* ordered Sn0.375Si0.625 (R3m): PET-MAD-S 1.6 (machine-learned potential) elastic stiffness constant C44 31.41 GPa